First-principles data

ωB97M-V/C-PCM//B3LYP-D4 run on Ge–Ge bond oxidation in Ge(GeH3)2(OH)-GeH3 (a germanium cluster model) by H2O2 in aqueous solution, microsolvated by 3 additional waters, 1 mol/L etchant, concerted oxidation (remark: this method missed its lab check; B3LYP-D4 and ωB97M-V disagree, so the saddle may be misplaced; probably too high, as this functional overestimates saddles with a long O-O bond; ωB97M-V's barriers for Ge and SiGe are far above those from measured etch rates) finished: Δ‡G at 25 °C (greatest increase from the reactants or any preceding local minimum) = 157.2 kJ mol⁻¹, log10 of the pseudo-first-order Eyring rate constant per bond in s⁻¹ at 25 °C and 1 mol/L etchant = -14.7
r²SCAN-D4/SMD//B3LYP-D4 run on aqueous silicon nitride etch step in which water breaks the Si-N bond of the model cluster Si(OH)3-NHSiH3 with the help of ethylene diamine, 3 extra explicit H2O, [etchant] = 1 M, associative pathway (remark: this method missed its lab check; ωB97M-V's Si-N barriers are far below those from measured etch rates) finished: Δ‡G at 25 °C (greatest increase from the reactants or any preceding local minimum) = 59.0 kJ mol⁻¹, log10 of the pseudo-first-order Eyring rate constant per bond in s⁻¹ at 25 °C and 1 mol/L etchant = 2.5
PBE0-D3(BJ)/SMD//B3LYP-D4 run on aqueous oxidation of the Si-H bond of Si(OSiH3)3-H (a cluster model of silicon's native oxide) by peracetic acid with HF, 3 more explicit waters, c(etchant) = 1 mol/L, etchant preassembled, oxidation in multiple steps (remark: this method missed its lab check) finished: Δ‡G at 25 °C (greatest increase from the reactants or any preceding local minimum) = 96.1 kJ mol⁻¹, common logarithm of the transition-state theory (TST) rate per bond per second with 1 molar pre-associated etchant at 25 °C = -4.0
PBE0-D3(BJ)/SMD//B3LYP-D4 run on the aqueous cleavage of the Ge-O bond of Ge(OH)3-OH by HCl, 3 further explicit waters, etchant at 1 mol/L, its parts already together, an alternative to the lowest path found, associative path (remark: this method missed its lab check) finished: Δ‡G at 25 °C (greatest increase from the reactants or any preceding local minimum) = 27.4 kJ mol⁻¹
DLPNO-CCSD(T)/CBS//B3LYP-D4 plus ωB97M-V/SMD solvation run on Si–H oxidation in SiH(SiH3)2–H (Si model cluster) by HO2⁻(aq), 1 further explicit water, etchant at 1 mol/L, multistep oxidation (remark: this method missed its lab check; with so few waters the separated reactants lie too high, so the etchant seems too reactive) finished: Δ‡G at 25 °C (greatest increase from the reactants or any preceding local minimum) = 58.7 kJ mol⁻¹, log10 of the pseudo-first-order Eyring rate constant per bond in s⁻¹ at 25 °C and 1 mol/L etchant = 2.5
ωB97M-V/SMD//B3LYP-D4 run on aqueous oxidation of the Si-Si bond of Si(SiH3)2(OH)-SiH3 (a cluster model of silicon) by peracetic acid with HF, 3 more explicit waters, c(etchant) = 1 mol/L, etchant preassembled, oxidation in multiple steps (remark: this method missed its lab check) finished: Δ‡G at 25 °C (greatest increase from the reactants or any preceding local minimum) = 87.9 kJ mol⁻¹, common logarithm of the transition-state theory (TST) rate per bond per second with 1 molar pre-associated etchant at 25 °C = -2.6
ωB97M-V/C-PCM//B3LYP-D4 run on the aqueous cleavage of the Ge-Ge bond of Ge(GeH3)(OH)2-GeH3 (a cluster model of germanium) by water (helped by H3PO4), 3 further explicit waters, etchant at 1 mol/L, direct path with no adduct (remark: this method missed its lab check; ωB97M-V's barriers for Ge and SiGe are far above those from measured etch rates) finished: Δ‡G at 25 °C (greatest increase from the reactants or any preceding local minimum) = 152.0 kJ mol⁻¹, log10 of the pseudo-first-order Eyring rate constant per bond in s⁻¹ at 25 °C and 1 mol/L etchant = -13.8
ωB97M-V/C-PCM//B3LYP-D4 run on hydrolysis of the Ge-Ge bond in Ge(GeH3)2(OH)-GeH3 (a cluster model of germanium) in aqueous solution, model with 3 extra explicit waters, reacting directly in pure water without forming an adduct (remark: this method missed its lab check; rough, as its top isn't a saddle; ωB97M-V's barriers for Ge and SiGe are far above those from measured etch rates) finished: Δ‡G at 25 °C (greatest increase from the reactants or any preceding local minimum) = 156.5 kJ mol⁻¹, base-10 logarithm of the per-bond Eyring rate (s⁻¹) in neat water at 25 °C = -14.6
LC-ωPBE-D3(BJ)/SMD//B3LYP-D4 run on oxidation of the Si–H bond in SiH3-H by HO2⁻ in water, 3 extra explicit H2O, [etchant] = 1 M, multistep oxidation pathway (remark: this method missed its lab check) finished: Δ‡G at 25 °C (greatest increase from the reactants or any preceding local minimum) = 102.9 kJ mol⁻¹, log10 of the pseudo-first-order Eyring rate constant per bond in s⁻¹ at 25 °C and 1 mol/L etchant = -5.2
LC-ωPBE-D3(BJ)/SMD//B3LYP-D4 run on aqueous cleavage of the Si-O bond of Si(OH)2-O in the ring Si(OH)2O(Si(OH)2O) (a cluster model of strained SiO2) by acid hydrolysis with H3O⁺, extra explicit waters: 3, etchant: 1 M, mechanism: associative, path: alternative to the lowest found (remark: this method missed its lab check; probably too high, as the hydronium must stay beside the bond) finished: Δ‡G at 25 °C (greatest increase from the reactants or any preceding local minimum) = 58.9 kJ mol⁻¹
ωB97M-V/SMD//B3LYP-D4 run on the aqueous cleavage of the Ga-O bond of Ga(OH)2(H2O)-OGa(OH)2(H2O) (a cluster model of Ga2O3) by water (helped by NH3), 3 further explicit waters, etchant at 1 mol/L, hydrolysis (remark: this method missed its lab check; the metal has fewer neighbors than in many solids, so may react far more easily than its film; the metal may hold too few waters; ωB97M-V's barriers on metals are below measured ones; forms with a further bridge, which can be much lower, were left out) finished: Δ‡G at 25 °C (greatest increase from the reactants or any preceding local minimum) = 31.9 kJ mol⁻¹, log10 of the pseudo-first-order Eyring rate constant per bond in s⁻¹ at 25 °C and 1 mol/L etchant = 7.2
LC-ωPBE-D3(BJ)/SMD//B3LYP-D4 run on rupture of the Ge–O linkage of GeH3-OH by HF acting together with H3O⁺ in water, associative mechanism, 3 additional explicit waters, preformed etchant complex at 1 mol/L (remark: this method missed its lab check; rough, as its top isn't a saddle) finished: Δ‡G at 25 °C (greatest increase from the reactants or any preceding local minimum) = 17.1 kJ mol⁻¹, common logarithm of the transition-state theory (TST) rate per bond per second with 1 molar pre-associated etchant at 25 °C = 9.8